Computed values

r2SCAN predicts that NaCa2TiO4 [Cmmm, No. 65] has a volume of 12.4 Å³/atom.

HSE06 predicts that PbCd2O4 [Pbam] has a calculated least direct gap of 1.31 eV.

PBE predicts that Li4OsN4 [P42/nmc] has a density of 4.04 g/cm³ and a cohesive energy of 4.33 eV/atom.

r2SCAN+rVV10 predicts that Mn5Ge3O12 [R3, No. 146] has a largest atomic moment of 4.09 μB, a magnetisation of 0.00 T and a lead of parallel spins over the best other order of -71 meV per magnetic atom.